Computed values

PBEsol predicts that CsGeSe3 (P-1) (on the lattice of CsSnSe3) (remark: without LO-TO splitting) has a top zone-centre optical mode of 292 cm⁻¹.
MACE-MPA-0 (machine-learned potential) predicts that Co2CuAl (Fm-3m) (remark: without LO-TO splitting) has a top zone-centre optical mode of 299 cm⁻¹.
r2SCAN gives Br3I2InTl4 (C2/m) (remark: without LO-TO splitting) a top zone-centre optical mode of 93 cm⁻¹.
HSE06 predicts that Ca2GaNiPt (Imm2) (remark: without LO-TO splitting) has a top zone-centre optical mode of 230 cm⁻¹.